Relaxed structures from a DFT study of interstitial O near the interface of Hf0.5Zr0.5O2/SiO2 on Si(001)

They can include metastable forms and reference structures, such as a clean host or a free molecule. Learned potentials proposed many of the starting structures, and made any amorphous part.

A periodic cell (H8Hf34O261Si244Zr32, charge -2), relaxed in HSE06:
579
Lattice="10.8885 10.8885 0 -10.8885 10.8885 0 1.0861 -0.355 38.0228" pbc="T T T"
O -8.028 13.618 0.199
O 2.864 13.624 0.192
O -2.568 18.994 0.222
Si -1.433 20.155 0.245
O -2.565 8.11 0.261
Si -1.416 9.256 0.283
Si -6.846 14.737 0.299
Si 4.044 14.745 0.308
Si 1.608 1.719 0.437
Si 2.028 7.059 0.37
Si -6.771 9.387 0.436
Si 4.119 9.409 0.444
Si 1.601 12.626 0.425
Si 2.002 17.947 0.374
Si -3.677 6.962 0.526
Si 7.502 12.662 0.539
Si -3.695 17.86 0.489
Si -1.712 3.561 0.613
Si -3.374 12.679 0.579
Si -1.708 14.464 0.626
Si 0.241 19.045 1.539
Si 0.257 8.138 1.553
Si -8.047 10.939 1.634
Si 2.831 10.953 1.634
Si 3.034 5.463 1.721
Si -2.398 10.903 1.724
Si 8.482 10.903 1.706
Si -5.207 13.665 1.668
Si 5.685 13.66 1.656
Si 3.024 16.357 1.722
Si -2.566 5.37 1.817
Si -5.248 8.19 1.762
Si 5.64 8.197 1.755
Si -2.584 16.277 1.8
Si 0.101 2.757 1.857
Si 0.103 13.653 1.864
Si -1.09 6.787 3.002
Si -9.36 9.533 2.996
Si 1.533 9.533 3.001
Si 7.039 9.575 3.048
Si -6.609 12.266 2.985
Si 4.278 12.273 2.984
Si -1.103 17.688 2.987
Si 1.561 4.159 3.064
Si -6.549 6.802 3.132
Si 4.344 6.804 3.13
Si -3.849 9.572 3.054
Si 1.562 15.051 3.071
Si -1.109 1.289 3.187
Si -3.959 4.096 3.162
Si -1.102 12.182 3.198
Si -3.961 14.998 3.16
Si -2.537 2.702 4.439
Si 0.22 5.484 4.445
Si -7.98 8.193 4.384
Si -2.478 8.161 4.369
Si 2.915 8.193 4.388
Si -5.254 10.915 4.388
Si 5.634 10.917 4.385
Si -7.96 13.629 4.373
Si -2.538 13.6 4.436
Si 2.932 13.634 4.379
Si 0.211 16.384 4.435
Si -2.48 19.056 4.367
Si -5.245 5.462 4.532
Si -10.631 10.837 4.488
Si 0.26 10.835 4.496
Si -5.244 16.357 4.535
Si -1.154 4.088 5.771
Si 4.25 4.083 5.796
Si -3.831 6.832 5.798
Si 1.571 6.845 5.779
Si 7.059 6.838 5.797
Si -6.606 9.544 5.757
Si -1.151 9.496 5.793
Si 4.289 9.546 5.759
Si -9.284 12.261 5.779
Si -3.906 12.255 5.777
Si 1.609 12.262 5.783
Si 6.984 12.251 5.782
Si -1.156 14.985 5.767
Si 4.254 14.973 5.804
Si 1.566 17.739 5.775
Si -1.148 20.389 5.789
Si 0.215 2.726 7.128
Si 2.913 5.473 7.132
Si -5.23 8.191 7.128
Si 5.665 8.192 7.132
Si -2.527 10.888 7.106
Si 8.369 10.887 7.109
Si -5.255 13.619 7.132
Si 0.213 13.621 7.122
Si 5.64 13.62 7.139
Si 2.909 16.368 7.128
Si -2.496 5.447 7.159
Si 0.207 8.157 7.161
Si -7.94 10.907 7.153
Si 2.954 10.909 7.156
Si -2.496 16.341 7.158
Si 0.208 19.053 7.16
Si -1.171 1.364 8.473
Si -3.887 4.085 8.497
Si 1.562 4.113 8.481
Si -6.596 6.814 8.485
Si -1.147 6.807 8.53
Si 4.297 6.811 8.484
Si -9.319 9.535 8.496
Si 1.573 9.529 8.49
Si 7.036 9.546 8.491
Si -3.868 9.551 8.489
Si -6.579 12.268 8.513
Si -1.175 12.255 8.462
Si 4.316 12.27 8.519
Si -3.894 14.974 8.486
Si 1.557 15.012 8.476
Si -1.144 17.702 8.526
Si 2.952 2.783 9.831
Si 0.166 10.871 9.81
Si 11.057 10.874 9.829
Si -2.548 13.598 9.839
Si 2.951 13.685 9.819
Si 0.212 5.439 9.873
Si 5.649 5.448 9.855
Si -5.243 5.45 9.855
Si -7.939 8.184 9.854
Si -2.531 8.181 9.862
Si 2.955 8.182 9.85
Si 8.371 8.18 9.872
Si -5.204 10.913 9.86
Si 5.705 10.912 9.853
Si 8.352 13.601 9.856
Si 0.207 16.338 9.873
Si 1.558 12.278 11.043
Si 1.561 1.386 11.073
Si -1.195 4.091 11.195
Si -3.908 6.827 11.21
Si 1.586 6.816 11.203
Si 6.994 6.816 11.209
Si -6.54 9.538 11.196
Si -1.192 9.543 11.241
Si 4.373 9.532 11.178
Si -1.215 14.984 11.173
Si 1.581 17.713 11.211
Si 4.315 4.104 11.26
Si 9.706 9.542 11.262
Si 7.026 12.247 11.28
Si -3.873 12.25 11.272
Si 4.309 15 11.261
Si 2.988 10.993 12.349
Si 0.183 2.665 12.44
Si -7.929 10.975 12.404
Si 0.158 13.549 12.393
Si 0.211 8.175 12.544
Si -2.547 5.482 12.556
Si 2.967 5.514 12.595
Si -5.219 8.183 12.633
Si 5.696 8.178 12.624
Si 5.666 13.619 12.641
Si -2.552 16.353 12.571
Si 2.956 16.408 12.601
Si 0.219 19.065 12.576
Si -2.572 10.849 12.674
Si 8.33 10.854 12.694
Si -5.214 13.623 12.652
Si 1.54 4.056 13.723
Si 1.683 9.615 13.65
Si 1.513 14.922 13.674
Si -9.23 9.61 13.751
Si -1.164 6.839 13.923
Si -6.616 12.212 13.921
Si -1.124 12.227 13.881
Si 4.266 12.205 13.916
Si 9.784 12.22 13.919
Si -1.158 17.706 13.925
Si 4.27 6.906 14.029
Si -3.878 15.013 14.025
Si 7.006 15.023 13.982
Si -6.656 6.933 14.053
Si -3.89 9.483 14.143
Si 7.008 9.479 14.15
Si 2.584 13.395 15.046
Si 0.047 16.063 15.049
Si 2.629 2.526 15.085
Si 0.037 5.202 15.059
Si 3.268 8.763 15.134
Si 0.542 11.06 15.054
Si 0.551 0.194 15.169
Si -2.178 2.989 15.152
Si -7.614 8.804 15.236
Si -5.788 10.418 15.221
Si 5.082 10.394 15.206
Si -2.169 13.854 15.188
Si -5.047 5.757 15.285
Si 5.859 5.761 15.338
Si 8.253 7.847 15.475
Si -2.664 7.851 15.473
O 1.557 1.404 15.581
O -1.067 4.105 15.627
O 1.537 12.25 15.571
O -1.048 14.969 15.637
O -3.843 6.762 15.721
O 7.066 6.772 15.756
H 0.848 16.677 16.128
H 0.795 5.833 16.158
O 3.068 3.286 16.444
O 0.214 10.135 16.364
O 2.985 14.262 16.354
O -2.716 13.099 16.523
O 8.133 13.117 16.467
O 2.433 8.589 16.555
H -5.501 10.849 16.618
H 5.341 10.811 16.612
O 0.319 21.17 16.577
O -8.373 8.734 16.714
O 5.131 16.245 16.684
O 5.158 5.39 16.753
O -1.957 18.985 16.95
O -2.047 8.085 16.978
Si 1.209 9.306 17.364
Si 1.295 20.309 17.573
Si 2.576 14.293 17.924
O -4.422 14.403 17.944
O 6.489 14.444 17.946
Si 2.573 3.402 17.986
O 1.063 4.039 18.023
O -0.924 5.914 18.017
Si -3.007 13.619 18.036
Si 7.867 13.6 17.992
O -0.803 16.829 17.979
O 0.319 8.201 18.114
O 1.073 14.905 18.103
Si 5.319 15.54 18.121
Si 5.33 4.642 18.177
Si -1.135 7.507 18.209
Si -1.072 18.409 18.205
O 0.357 19.165 18.212
O 1.845 10.302 18.433
O 2.655 12.783 18.446
O -1.644 3.451 18.452
O -1.657 14.416 18.472
O 3.825 4.221 18.641
Si -0.396 4.499 18.635
O 3.829 15.09 18.592
O 2.575 1.952 18.662
O -8.951 10.323 18.743
Si -0.379 15.419 18.677
O 7.496 12.335 18.884
O -3.319 12.393 19.004
O -4.981 5.633 19.257
O 5.963 5.557 19.344
Si 2.005 11.62 19.337
Si -8.878 11.689 19.637
O -1.835 18.615 19.633
O -1.803 7.838 19.666
O 0.55 12.208 19.803
O 0.497 1.253 20.027
O -4.186 10.126 20.002
O 6.61 10.092 19.961
O -0.144 4.705 20.198
Si 7.466 11.441 20.222
O -0.194 15.652 20.249
Si -3.296 11.463 20.319
O 9.04 11.156 20.531
O -1.702 11.165 20.554
O 2.884 11.258 20.614
Si -4.49 5.297 20.773
Si -4.506 16.104 20.886
O -3.034 4.656 20.983
O -7.991 11.527 20.959
Si -0.413 11.971 21.067
O -3.06 15.441 21.127
Si -0.596 1.032 21.177
Si -1.627 18.882 21.235
Si -1.672 8.083 21.275
Hf 5.992 8.774 21.304
Hf -4.916 8.881 21.335
O -4.494 6.776 21.441
O 6.931 12.204 21.537
O -5.631 15.101 21.5
O 5.361 15.16 21.468
O -0.427 19.838 21.529
O 6.371 6.69 21.564
O 4.102 8.294 21.581
O 3.236 5.844 21.714
O -0.562 9.086 21.729
O -3.788 12.133 21.682
O 3.129 13.859 21.738
O 3.22 16.587 21.741
Zr -1.181 4.483 21.812
O -6.745 8.214 21.909
O -0.813 13.321 21.924
Zr -1.18 15.416 21.899
O -0.974 2.421 21.991
O -3.044 8.648 22.046
O 7.925 8.561 22.009
O -1.523 6.663 22.092
Si 3.91 15.173 22.146
O -1.503 17.506 22.139
O 1.58 7.824 22.208
O 1.578 18.577 22.205
O 2.859 3.224 22.268
Si 3.877 4.472 22.276
O 0.485 11.295 22.267
Si 3.076 7.327 22.363
Hf 2.785 11.977 22.449
Si 3.033 18.038 22.418
O 10.879 11.155 22.474
O -5.545 10.348 22.588
O 5.804 9.995 22.804
Hf -7.703 11.995 22.892
O 0.36 4.763 23.129
Zr 0.728 9.312 23.207
Zr 0.71 20.122 23.154
Zr -3.329 6.756 23.334
O -8.305 9.993 23.339
O 0.367 15.701 23.287
Zr 7.553 6.812 23.439
Hf 6.624 11.806 23.441
O 2.617 10.092 23.457
Hf -4.345 11.817 23.577
O 4.453 11.918 23.569
O -5.973 12.91 23.599
O 1.559 1.824 23.745
O 1.565 13.03 23.652
O -4.463 5.172 23.819
O 3.802 15.255 23.834
O -4.461 16.07 23.84
O 3.816 4.73 23.911
O -2.072 4.92 23.87
O 3.418 7.366 24.011
Hf -0.416 12.577 24.021
O -2.475 12.977 24.038
O -2.07 15.845 24.002
Hf -0.464 1.535 24.113
O -5.039 7.693 24.052
O 3.35 18.008 24.079
Hf 1.862 3.844 24.204
Zr -6.455 9.242 24.16
O 5.947 7.76 24.251
O 8.386 12.757 24.268
O 6.028 13.5 24.261
Zr 4.431 9.695 24.401
Hf 1.803 14.874 24.456
Zr -0.46 6.097 24.628
O -2.154 7.536 24.742
O 0.553 7.951 24.741
O 0.603 18.743 24.71
O -0.18 10.766 24.772
Zr -0.535 17.001 24.837
O -4.654 10.188 24.876
O 10.638 10.609 24.88
O -2.143 18.428 24.925
Hf 5.007 6.081 25.037
Zr -3.431 14.602 25.021
Zr 7.485 14.637 24.979
Hf 5.021 16.843 25.033
O -7.164 11.296 25.145
O 6.27 10.7 25.246
O 0.147 3.098 25.339
O 1.389 5.568 25.294
O 0.126 13.932 25.442
O -4.334 12.6 25.592
Zr 4.494 13.112 25.583
O 1.292 16.43 25.65
O 3.777 11.168 25.793
O 2.723 3.033 25.931
O -5.321 14.995 25.891
Hf 2.111 7.343 26.011
O -7.209 8.771 26.033
O 2.712 13.892 26.028
O 3.708 8.736 26.118
Zr -6.289 13.169 26.083
O 5.587 15.067 26.064
Hf 2.131 18.246 26.11
O -4.185 6.402 26.3
O 6.719 6.203 26.388
O -1.138 6.005 26.474
O -2.231 9.799 26.461
O 3.671 6.088 26.587
O 3.715 16.939 26.557
O -1.137 16.873 26.696
Hf -2.536 7.669 26.78
O 8.519 9.776 26.819
Zr -4.047 10.657 26.753
Hf 8.243 7.574 26.943
Hf -0.315 10.412 26.882
Hf 10.445 10.425 26.904
Zr -7.875 10.467 26.943
O -2.906 14.573 26.922
O 1.475 0.789 26.967
O -2.994 3.627 26.957
O 1.232 20.011 26.959
O -0.944 1.47 27.12
O 1.341 9.066 27.065
O 1.513 11.588 27.076
Hf 0.993 2.73 27.226
Zr 6.647 10.562 27.228
O -0.901 12.313 27.185
O 5.361 12.467 27.263
Zr 3.035 10.235 27.375
O -6.079 11.495 27.441
Hf 0.99 13.511 27.351
O 6.465 8.569 27.619
O -4.284 8.853 27.655
O 1.268 6.53 27.845
Zr -4.311 5.077 27.869
Zr -4.439 15.676 27.885
O -0.896 8.021 27.987
O -5.814 13.998 28.065
O 1.933 17.813 28.145
O -0.474 3.926 28.216
O -0.937 18.788 28.152
O -3.528 11.919 28.254
O -0.494 14.785 28.3
O 2.312 3.816 28.387
Hf -2.018 13.38 28.433
Hf -1.974 2.523 28.461
O -2.736 6.225 28.468
O 2.314 14.663 28.452
Zr 3.091 5.796 28.599
Hf -0.727 5.925 28.579
O 7.373 11.916 28.583
O 4.964 14.879 28.641
Zr 3.418 16.423 28.599
O -2.883 16.943 28.614
O 4.794 10.179 28.738
Hf -0.954 16.718 28.832
O 5.166 6.071 28.918
O -5.66 6.556 28.863
O 3.166 7.845 28.921
O -8.088 9.683 28.933
O -0.365 10.302 28.949
O 10.628 10.342 28.984
Zr 0.867 8.492 29.123
Zr 0.832 19.392 29.062
Zr 5.713 13.13 29.17
Hf 5.329 8.094 29.259
O 2.214 10.241 29.346
Zr -5.202 12.556 29.318
O 0.954 1.897 29.433
Hf -5.071 8.404 29.483
O 0.956 12.805 29.489
O -3.638 14.287 29.473
O 7.374 14.453 29.48
O -5.463 10.472 29.847
O -7.148 12.363 29.966
O 3.942 12.478 29.965
Hf 2.408 2.992 30.249
O 0.161 6.919 30.193
O 0.198 17.804 30.206
O 7.029 8.244 30.294
O -1.63 12.764 30.333
Hf 2.41 13.879 30.331
O 9.329 12.816 30.369
O 2.874 5.107 30.459
O -3.495 8.178 30.513
O 2.935 16.016 30.489
Hf -7.349 10.344 30.608
Hf 3.605 10.528 30.594
Zr 0.026 11.343 30.624
Zr 10.893 11.42 30.664
O -1.296 4.615 30.896
O -1.35 15.541 30.852
O -6.479 8.48 30.992
O 0.973 20.242 30.972
O 4.576 8.813 31.068
O 0.663 9.322 31.064
O -5.023 13.353 31.349
O 5.897 13.533 31.36
Zr -2.967 14.129 31.455
Zr 7.979 14.207 31.503
O 1.983 0.841 31.708
O 2.061 11.827 31.669
O 1.075 14.635 31.741
O 1.125 3.641 31.757
Si 7.581 8.477 31.777
O 9.092 7.979 31.98
O 3.568 3.408 32.124
Si -0.235 4.449 32.069
Si -3.164 8.415 32.068
Si -0.31 15.408 32.063
O -3.758 5.009 32.224
O 7.409 10.033 32.225
O 3.513 14.295 32.206
O -3.806 15.832 32.167
Hf 0.184 18.772 32.16
O 2.444 7.255 32.293
Hf 0.222 7.807 32.256
O -1.751 7.779 32.393
O -3.323 9.983 32.393
O 9.865 10.976 32.35
O -0.933 11.112 32.404
O 2.381 18.128 32.368
Zr 2.582 5.208 32.536
Si -6.031 13.493 32.613
Si 4.877 13.553 32.614
Zr 2.498 16.119 32.555
O 0.421 5.769 32.723
O -3.054 12.632 32.745
O 7.843 12.64 32.712
O 0.293 16.745 32.724
O 6.534 7.644 32.795
O -7.643 9.862 32.816
O 3.167 9.904 32.809
O -4.393 7.659 32.914
Si 8.373 11.141 32.94
O 4.753 6.02 32.995
Hf -6.827 7.974 33.031
Hf 4.072 8.037 33
Si -2.413 11.184 33.017
O 4.328 12.048 32.98
Si 6.402 6.006 33.137
Si -8.119 11.38 33.1
Si 2.797 11.439 33.089
O -6.624 12.045 33.055
O 4.753 16.872 33.073
O -1.03 3.567 33.215
Si -4.492 5.998 33.225
O -1.07 14.493 33.199
O 0.301 8.694 34.044
O -5.446 14.224 33.956
O 5.459 14.249 33.973
O 0.206 19.605 33.978
O 1.933 0.793 34.417
O 1.948 11.77 34.386
O 2.508 5.256 34.508
O 2.426 16.138 34.522
O 7.175 5.891 34.579
O 8.175 10.928 34.569
O -2.591 10.982 34.642
O -3.701 5.883 34.653
Si -0.885 14.359 34.843
Si -0.867 3.415 34.853
O 3.459 7.69 34.891
O 3.42 18.556 34.919
O 0.659 2.893 35.245
O 0.641 13.831 35.231
O -1.654 18.367 35.348
O -1.275 4.868 35.428
O -1.586 7.432 35.407
O 8.853 13.329 35.357
O -2.056 13.41 35.388
O -1.281 15.819 35.404
Si -0.163 19.046 35.425
O 3.51 2.534 35.469
Si 2.513 6.514 35.513
Si -0.1 8.124 35.476
Si 1.978 12.9 35.548
O 3.512 13.47 35.467
Si -5.756 13.69 35.469
Si 5.136 13.715 35.482
Si 2.441 17.404 35.52
Si 1.985 1.946 35.557
Si -2.393 6.046 35.601
Si 7.817 12.104 35.614
O -4.657 12.479 35.622
O 6.217 12.488 35.627
Si -2.432 16.968 35.556
Si -3.047 12.15 35.65
O 0.933 17.928 35.816
O 1.001 7.005 35.855
O -0.067 9.213 36.721
O -5.435 14.685 36.73
O 5.462 14.705 36.742
O -0.114 20.128 36.679
O 1.903 1.233 37.016
O 2.948 5.936 36.979
O 1.894 12.17 37
O 2.853 16.826 36.993
O -3.015 5.99 37.105
O 8.153 11.64 37.127
O -3.055 16.911 37.062
O -2.726 11.684 37.161
H -0.128 3.661 37.326
H -5.037 9.606 37.252
H 5.852 9.629 37.26
H -0.134 14.543 37.329
O -6.774 7.905 37.998
O 4.112 7.932 38.009
